DFT results

With hybrid DFT (HSE06), we obtain for a neutral boron monovacancy (V_{B}) in MgB (R-3m) (52-atom supercell, B-rich conditions) (remark: doubtful: it includes the strain energy of another functional's geometry) a ΔE_f of 2.65 eV. Calculations on a neutral oxygen monovacancy (V_{O}) (6-fold site) in MgCuO₂ (Cmme) (32 atoms per supercell, pure elements as reference) with DFT (r2SCAN) yield a ΔE_f of 4.17 eV. With DFT (PBEsol), we obtain for a neutral Cu interstitial in Zn3Se2Te (P3m1) (24-atom cell, from the pure elements) a ΔE_f of 2.16 eV. Calculations on a neutral tin-on-selenium antisite defect (Sn_{Se}) (site 1 of 3) in Pb₄Sn₂Se₃Te₃ (P1) (24 atoms per supercell, pure elements as reference) with DFT (LDA) (remark: doubtful: it includes the strain energy of another functional's geometry) yield a ΔE_f of 2.14 eV. Calculations on a neutral silver monovacancy (V_{Ag}) in Sc₃AgIn₂ (P4/mmm) (24 atoms per supercell, pure elements as reference) with DFT (PBEsol) yield a ΔE_f of 1.46 eV. Calculations on a neutral nitrogen monovacancy (V_{N}) (next to 3 Sc and 3 Zr) in Sc₃ZrSn₂N₂ (P3m1) (32 atoms per supercell, pure elements as reference) with r2SCAN+SOC (remark: doubtful: it includes the strain energy of another functional's geometry) yield a ΔE_f of 4.70 eV. Calculations on a neutral tantalum monovacancy (v_{Ta}) in VTaO₄ (I4₁md) (36 atoms per supercell, pure elements as reference) with DFT (PBEsol) yield a ΔE_f of 4.97 eV. With DFT (PBEsol), we obtain for a neutral titanium-on-iridium antisite defect (Ti_{Ir}) in ZrTiMoIr (F-43m) (32 atoms per supercell, pure elements as reference) a ΔE_f of 1.71 eV. With hybrid DFT (HSE06), we obtain for a neutral lead monovacancy (V_{Pb}) (site 3 of 4) in Pb₈S₄Se₃Te (P-1) (32 atoms per supercell, pure elements as reference) (remark: doubtful: it includes the strain energy of another functional's geometry) a ΔE_f of 2.65 eV. With PET-MAD-S 1.6 (machine-learned potential), we obtain for a neutral zirconium monovacancy (V_{Zr}) in ZrCuGa (F-43m) (48 atoms per supercell, pure elements as reference) a ΔE_f of 2.09 eV. Calculations on a neutral N vacancy (site 2 of 8) in ScGaAl6N8 (Pm) (32-atom cell, from the pure elements) with SevenNet-l3i5+D3(BJ) (machine-learned potential) yield a ΔE_f of 4.26 eV. Calculations on the neutral lithium interstitial (Liᵢ) in Ge₃SSeTe (P1) (36 atoms per supercell, pure elements as reference) with PET-OMAD-S (machine-learned potential) yield a ΔE_f of -0.82 eV. With r2SCAN+D3(BJ)-ATM, we obtain for a neutral selenium monovacancy (V_{Se}) (site 3 of 6) in HgZn₅Se₆ (P1) (24 atoms per supercell, pure elements as reference) a ΔE_f of 1.76 eV. With DFT (r2SCAN), we obtain for a neutral Ba interstitial in Ba2IrO6 (Fm-3m) (72-atom cell, from the pure elements) (remark: doubtful) a ΔE_f of -4.92 eV. With DFT (LDA), we obtain for a neutral oxygen monovacancy (V_{O}) (site 1 of 2) in K₂Zn₃O₄ (C2/c) (36 atoms per supercell, pure elements as reference) (remark: doubtful: it includes the strain energy of another functional's geometry) a ΔE_f of 4.15 eV. Calculations on a neutral ruthenium monovacancy (V_{Ru}) (12-fold site) in Ru₂Si (C2/m) (36-atom supercell, Si-rich conditions) with hybrid DFT (HSE06) (remark: doubtful: it includes the strain energy of another functional's geometry) yield a ΔE_f of 2.08 eV. With DFT (r2SCAN), we obtain for a neutral vanadium-on-gold antisite defect in V₂MoAu (P4/mmm) (32 atoms per supercell, pure elements as reference) a ΔE_f of -0.02 eV. Calculations on a neutral palladium-on-platinum antisite defect (Pd_{Pt}) in PtPd (P-6m2) (36-atom supercell, Pt-rich conditions) with rev-vdW-DF2 (remark: doubtful: it includes the strain energy of another functional's geometry) yield a ΔE_f of 0.01 eV. Calculations on a neutral tin monovacancy (V_{Sn}) in Pt₅Sn (Cmmm) (36-atom supercell, Sn-rich conditions) with MACE-MPA-0 (machine-learned potential) yield a ΔE_f of 2.47 eV. With SOGGA, we obtain for a neutral Au interstitial in Au4In7Bi (P-43m) (24-atom cell, from the pure elements) a ΔE_f of 0.71 eV. With DFT (LDA), we obtain for a neutral tellurium monovacancy (V_{Te}) (site 2 of 2) in WMoS₂SeTe (P3m1) (36 atoms per supercell, pure elements as reference) (remark: doubtful: it includes the strain energy of another functional's geometry) a ΔE_f of 1.84 eV. With DFT (PBEsol), we obtain for a neutral As interstitial in CsKZn2As2 (P-3m1) (24-atom cell, from the pure elements) a ΔE_f of 1.46 eV. With r2SCAN+D3(BJ), we obtain for a neutral sulfur monovacancy (V_{S}) (site 1 of 2) in TiSn₄S₂Se₈ (P3m1) (45 atoms per supercell, pure elements as reference) a ΔE_f of 1.73 eV. With r2SCAN+D3(BJ), we obtain for a neutral rhodium monovacancy (V_{Rh}) (site 1 of 3) in Sc₆Rh₅Ge (Immm) (24 atoms per supercell, pure elements as reference) a ΔE_f of 2.06 eV. Calculations on a neutral nitrogen monovacancy (V_{N}) (site 3 of 6) in Sc₂GaAl₃N₆ (P3m1) (48 atoms per supercell, pure elements as reference) with optB86b-vdW (remark: doubtful: it includes the strain energy of another functional's geometry) yield a ΔE_f of 3.23 eV. Calculations on a neutral arsenic monovacancy (V_{As}) (site 3 of 8) in ordered In₀.₃₇₅Ga₀.₆₂₅As (R3m) (48 atoms per supercell, pure elements as reference) with DFT (LDA) (remark: doubtful: it includes the strain energy of another functional's geometry) yield a ΔE_f of 3.31 eV. With SevenNet-l3i5 (machine-learned potential), we obtain for the neutral oxygen interstitial (Oᵢ) in Cu₄BiP₁₀ (R3m) (30 atoms per supercell, pure elements as reference) a ΔE_f of -1.39 eV. With mBEEF, we obtain for a neutral silicon monovacancy (V_{Si}) (site 14 of 14) in ordered Sn₀.₀₆₂₅Ge₀.₀₆₂₅Si₀.₈₇₅ (R3m) (48 atoms per supercell, pure elements as reference) (remark: doubtful: it includes the strain energy of another functional's geometry) a ΔE_f of 2.23 eV. Calculations on a neutral Ti-on-Pd antisite in TiPd4 (I4/m) (30-atom cell, Pd-rich) with MACE-MPA-0 (machine-learned potential) yield a ΔE_f of 1.65 eV. Calculations on a neutral yttrium monovacancy (V_{Y}) (next to 3 As and 3 Te) in Y₈SbAs₃Te₄ (R-3m) (32 atoms per supercell, pure elements as reference) with DFT (r2SCAN) yield a ΔE_f of 2.37 eV. With LAK, we obtain for a neutral Zr-on-Hf antisite in Hf3ZrC4 (Pm-3m) (64-atom cell, from the pure elements) (remark: doubtful: it includes the strain energy of another functional's geometry) a ΔE_f of 0.27 eV. Calculations on a neutral zinc monovacancy (V_{Zn}) in K₂ZnPo₂ (Ibam) (30 atoms per supercell, pure elements as reference) with DFT (LDA) (remark: doubtful: it includes the strain energy of another functional's geometry) yield a ΔE_f of 1.83 eV.